Computed values

Formula, Space group, Functional, Result
rhombohedral In2Ir3Ti2, R-3m, r²SCAN, free-carrier plasma frequency 3.61 eV; √⟨v_F²⟩ 4.84 ×10⁵ m/s; product of resistivity and mean free path 19.8 ×10⁻¹⁶ Ω m²; lowest free-carrier plasma energy 3.43 eV; largest principal plasma frequency 3.94 eV; resistivity–mean free path product along the best axis 17.4 ×10⁻¹⁶ Ω m²
monoclinic AgLa2RuZn, P21/m, r²SCAN, free-carrier plasma frequency 2.94 eV; √⟨v_F²⟩ 3.41 ×10⁵ m/s; product of resistivity and mean free path 20.5 ×10⁻¹⁶ Ω m²; lowest free-carrier plasma energy 2.46 eV; largest principal plasma frequency 3.47 eV; resistivity–mean free path product along the best axis 16.0 ×10⁻¹⁶ Ω m²
hexagonal AgAu6Mg, P-6m2, r²SCAN, free-carrier plasma frequency 7.54 eV; √⟨v_F²⟩ 11.3 ×10⁵ m/s; product of resistivity and mean free path 10.3 ×10⁻¹⁶ Ω m²; lowest free-carrier plasma energy 7.32 eV; largest principal plasma frequency 7.95 eV; resistivity–mean free path product along the best axis 9.72 ×10⁻¹⁶ Ω m²
Y2NiPdGa4, Amm2, r²SCAN, free-carrier plasma frequency 3.99 eV; √⟨v_F²⟩ 5.28 ×10⁵ m/s; product of resistivity and mean free path 17.1 ×10⁻¹⁶ Ω m²; lowest free-carrier plasma energy 3.31 eV; largest principal plasma frequency 4.68 eV; resistivity–mean free path product along the best axis 12.3 ×10⁻¹⁶ Ω m²
tetragonal CuNi2Sc, I4/mmm, r²SCAN, free-carrier plasma frequency 4.44 eV; √⟨v_F²⟩ 5.50 ×10⁵ m/s; product of resistivity and mean free path 14.4 ×10⁻¹⁶ Ω m²; lowest free-carrier plasma energy 3.97 eV; largest principal plasma frequency 5.27 eV; resistivity–mean free path product along the best axis 10.1 ×10⁻¹⁶ Ω m²
tetragonal Ni2Pt3Zn, P4/mmm, r²SCAN, free-carrier plasma frequency 6.07 eV; √⟨v_F²⟩ 4.99 ×10⁵ m/s; product of resistivity and mean free path 8.65 ×10⁻¹⁶ Ω m²; lowest free-carrier plasma energy 5.36 eV; largest principal plasma frequency 6.39 eV; resistivity–mean free path product along the best axis 7.39 ×10⁻¹⁶ Ω m²
Y2RuRh, Fm-3m, r²SCAN, free-carrier plasma frequency 6.01 eV; √⟨v_F²⟩ 7.63 ×10⁵ m/s; product of resistivity and mean free path 10.7 ×10⁻¹⁶ Ω m²
rhombohedral Rh3Sc2Si, R-3m, r²SCAN, free-carrier plasma frequency 4.32 eV; √⟨v_F²⟩ 4.21 ×10⁵ m/s; product of resistivity and mean free path 12.2 ×10⁻¹⁶ Ω m²; lowest free-carrier plasma energy 3.18 eV; largest principal plasma frequency 5.99 eV; resistivity–mean free path product along the best axis 6.89 ×10⁻¹⁶ Ω m²
orthorhombic Au5SbSr6, Immm, r²SCAN, free-carrier plasma frequency 3.23 eV; √⟨v_F²⟩ 4.88 ×10⁵ m/s; product of resistivity and mean free path 25.0 ×10⁻¹⁶ Ω m²; lowest free-carrier plasma energy 2.64 eV; largest principal plasma frequency 3.68 eV; resistivity–mean free path product along the best axis 20.2 ×10⁻¹⁶ Ω m²
tetragonal AlB2Ta5, I4/mcm, r²SCAN, free-carrier plasma frequency 3.00 eV; √⟨v_F²⟩ 3.56 ×10⁵ m/s; product of resistivity and mean free path 20.3 ×10⁻¹⁶ Ω m²; lowest free-carrier plasma energy 2.74 eV; largest principal plasma frequency 3.13 eV; resistivity–mean free path product along the best axis 19.2 ×10⁻¹⁶ Ω m²
rhombohedral AlB, R3m, r²SCAN, free-carrier plasma frequency 8.44 eV; √⟨v_F²⟩ 13.5 ×10⁵ m/s; product of resistivity and mean free path 9.59 ×10⁻¹⁶ Ω m²; lowest free-carrier plasma energy 7.98 eV; largest principal plasma frequency 9.28 eV; resistivity–mean free path product along the best axis 7.95 ×10⁻¹⁶ Ω m²
monoclinic Ni3Pd2Ti4, C2/m, r²SCAN, free-carrier plasma frequency 2.71 eV; √⟨v_F²⟩ 2.32 ×10⁵ m/s; product of resistivity and mean free path 17.6 ×10⁻¹⁶ Ω m²; lowest free-carrier plasma energy 2.24 eV; largest principal plasma frequency 3.05 eV; resistivity–mean free path product along the best axis 15.0 ×10⁻¹⁶ Ω m²